SiCl₄ on the 2×1 reconstructed Si(100) surface terminated by one F per dimer atom, not dissociated, surface concentration 0.85E14 cm-2 | r2SCAN+rVV10 | closest-contact distance between adsorbate Cl and surface F atoms not bonded to each other 3.05 Å | largest Δr(Si–Cl) upon adsorption 0.011 Å
WCl6 adsorbed on fluorinated α-Al2O3(0001), with 15.3 bridging F per nm², coverage 0.73 per nm², intact | r2SCAN+rVV10 | closest-contact distance between adsorbate Cl and surface F atoms not bonded to each other 3.23 Å | largest Δr(W–Cl) upon adsorption 0.001 Å